Calculated properties

Compound, Symmetry, Functional, Interband ε2 (3 eV), Interband ε2 (5 eV)
MgCuAu4, C2/m, r²SCAN, 6.9, 4.9
Mg5Ag4Ga, P4/mmm, r²SCAN, 5.8, 2.3